First-principles data

Within PBE0-D3(BJ)//ωB97X-D3(BJ), the gas-phase dissociative ionization e⁻ + GaMe(NMe2) → Ga(NMe2)⁺ + CH3 + 2 e⁻ (remark: not checked against measurements) is found to have a thermochemical threshold energy at 0 K of 8.43 eV. Within ωB97M-V//ωB97X-D3(BJ), the appearance of F⁺ from gaseous GeFBr<sub>2</sub> under electron impact (co-products: GeBr<sub>2</sub> + 2 e⁻) (remark: not checked against measurements) is found to have a thermochemical threshold energy at 0 K of 20.66 eV. Within r2SCAN-D4//ωB97X-D3(BJ), the gas-phase dissociative ionization e⁻ + Rh(thd)(CO) → Rh(thd) + CO⁺ + 2 e⁻ (thd: 2,2,6,6-tetramethyl-3,5-heptanedionato) (remark: not checked against measurements; a ground state's spin is unsure) is found to have a thermochemical threshold energy at 0 K of 16.55 eV. dissociative ionization of gas-phase SnF<sub>3</sub>(OH) by electron impact to give SnF<sub>2</sub>(OH)⁺ + F + 2e⁻ was studied in B2GP-PLYP-D3(BJ)//ωB97X-D3(BJ) (remark: not checked against measurements), where its thermochemical threshold energy at 0 K equals 13.98 eV.